Task: estimate the r²SCAN+rVV10 result for a surface Hf atom (bonded to 6 O, and to Xe of the adsorbate; 1.9 Å below the adsorbate-free surface's top heavy atom) beside reacted XeF2 (split into Xe (on Hf) and 2 × F (on Hf)) on (-111)-oriented monoclinic HfO2 after surface hydroxylation (2.3 × 10¹⁴ terminal and 2.3 × 10¹⁴ bridging OH groups/cm²) (coverage 0.76 per nm²) (remark: other products may be lower).
Answer: minimum Hf–O bond length 1.99 Å, maximum bond distance r_max(Hf–O) 2.24 Å and Hf(surface)-Xe(adsorbate) bond distance 3.50 Å